Formula  Symmetry  Theory  Result
La$_3$O$_8$PuRb$_3$  #166  r²SCAN+U  average Bader charge of Rb 0.82 e; average Bader charge of La 2.07 e; average Bader charge of Pu 2.35 e; average Bader charge of O -1.38 e
C$_5$H$_5$O$_2$N$_3$  #11  r²SCAN+rVV10  N 2p orbital occupancy per atom 3.3; VBM-referenced center of mass of the occupied N 2p partial DOS -5.21 eV
BiZr$_3$  #82  r2SCAN  average Bader volume per Zr atom 21.2 Å³; average Bader volume per Bi atom 32.9 Å³
FeAmI6  C2/m  r²SCAN+U+rVV10  bulk resistivity times mean free path along the axis where the product is largest 173 ×10⁻¹⁶ Ω m²; transport spin polarization P$_t$ 100 %